At the r2SCAN+rVV10 level, PtGeS₄ (space group C2/m) shows an EFG Vzz (Ge) of -3.15 ×10²¹ V/m², a quadrupole asymmetry parameter for germanium of 0.67, a magnitude of e²qQ/h at the Ge site of 14.9 MHz and a Ge NQR frequency ν_NQR (highest line) of 2.39 MHz. At the r2SCAN + spin-orbit coupling level, KLa(SO₄)₂·H₂O (space group P3₂21) shows a SOC-induced valence-band spin splitting of 2 meV and a spin-splitting energy ΔE (CB) of 8 meV.